Computed values

formula, symmetry, case, functional, largest displacement of a host atom [Å]
trigonal AcHgO₆I, P312, "neutral hydrogen interstitial (Hᵢ), supercell of 27 atoms", r2SCAN, 0.702
monoclinic Na₆CdGe₂, C2/m, "neutral cadmium vacancy (VCd), supercell of 36 atoms", r2SCAN, 1.260
trigonal BaSrAg₂P₂, P3̄m1, "neutral barium self-interstitial (Baᵢ), supercell of 24 atoms", r2SCAN, 0.994
Ru2CuAl3, P4/nmm, "neutral C interstitial, 24-atom cell", r2SCAN, 0.305